Calculated properties

According to DFT (PBEsol), PbZrO3 in Pbam has an E_form of -2.56 eV/atom.

At the DFT (PBE) level, rhombohedral MgZnSiGeO6 in No. 146 (+1% axial strain along [0001] at fixed cross-section) shows a mean nearest-neighbor separation of 1.868 Å, a shortest Ge nearest-neighbour distance of 1.883 Å and a largest Ge–ligand distance in the first coordination shell of 1.973 Å.